First-principles data

[r2SCAN on HSE06 geometries] Si, Si_i-Ge_Si complex, charge -1, spin 1/2, about Cs symmetry, nucleus: Si with 3 Si at 2.29 to 2.47 Å and 1 Ge at 2.50 Å, part of the defect, 2.5 Å from the atom with the most spin (remark: probably depends on the cell's size; sensitive to the k-mesh): N↑ − N↓ in the atom's Voronoi cell = 0.120 electrons
[PBEsol on HSE06 geometries] beta-Si3N4, P_Si-B_Si complex, charge -1, spin 1/2, about C1 symmetry, nucleus: Si with 4 N at 1.75 to 1.79 Å, 2.52 Å from the atom with the most spin (remark: this charge is never the stable one): N↑ − N↓ in the atom's Voronoi cell = 0.126 electrons
[DD-PBE0 on HSE06 geometries] zinc-blende Si0.5Ge0.5, V_Si-P_Si complex, an ordered alloy, charge 0, spin 1/2, about C1 symmetry, nucleus: P with 4 Ge at 2.38 to 2.44 Å, part of the defect, 4.58 Å from the atom with the most spin (remark: the ground state is unsure): N↑ − N↓ in the atom's Voronoi cell = 0.003 electrons
[DD-PBE0 on HSE06 geometries] baddeleyite-type HfO2, V_O-Ti_Hf complex, charge -2, spin 1, on the O site with 4 Hf at a mean 2.20 Å, about C1 symmetry, nucleus: Hf with 6 O at 2.05 to 2.26 Å, 3.25 Å from the atom with the most spin: N↑ − N↓ in the atom's Voronoi cell = 0.035 electrons
[HSE06] monoclinic ZrO2 (P21/c), La on Zr's site, charge +2, spin 3/2, about C1 symmetry, nucleus: La with 7 O at 2.35 to 2.42 Å, part of the defect, 4.33 Å from the atom with the most spin (remark: a lower, rearranged state exists): N↑ − N↓ in the atom's Voronoi cell = 0.037 electrons, atomic s spin population ρ_s (PAW sphere) = 0.005 electrons, N_p↑ − N_p↓ in the atom's PAW sphere = 0.025 electrons, d-orbital spin population in the atom's PAW sphere = 0.004 electrons, atomic f spin population ρ_f (PAW sphere) = 0.005 electrons
[r2SCAN on HSE06 geometries] 4H-SiC (P63mc), interstitial O, 4H polytype, charge -1, spin 1/2, about Cs symmetry, nucleus: C with 4 Si at 1.82 to 1.88 Å, 1.88 Å from the atom with the most spin (remark: this charge is never the stable one; probably depends on the cell's size): N↑ − N↓ in the atom's Voronoi cell = 0.032 electrons
[PBEsol on HSE06 geometries] quartz (SiO2) (P3221), Al_Si center, charge +1, spin 1, about C2 symmetry, nucleus: Si with 4 O at 1.60 to 1.63 Å, 3.87 Å from the atom with the most spin, mean of 2 alike (remark: HSE06, which gave the structure, may spread the hole too far): N↑ − N↓ in the atom's Voronoi cell = -0.001 electrons
[PBEsol on HSE06 geometries] ordered Hf0.5Zr0.5O2 (Pc), Fe_Hf center, polar orthorhombic phase, Hf and Zr in alternate (001) planes, charge -1, spin 5/2, about C1 symmetry, nucleus: Fe with 6 O at 1.97 to 2.23 Å, part of the defect and with the most spin: N↑ − N↓ in the atom's Voronoi cell = 4.052 electrons
[DD-PBE0 on HSE06 geometries] rutile SnO2 (P42/mnm), V_Sn center, charge -3, spin 1/2, about C1 symmetry, nucleus: Sn with 6 O at 2.06 to 2.07 Å, 3.56 Å from the atom with the most spin: N↑ − N↓ in the atom's Voronoi cell = -0.001 electrons
[HSE06] GaAs (gallium arsenide), As_Ga center, charge +1, spin 1/2, about Td symmetry, nucleus: Ga with 4 As at 2.45 to 2.46 Å, 6.18 Å from the atom with the most spin, mean of 12 alike: N↑ − N↓ in the atom's Voronoi cell = 0.000 electrons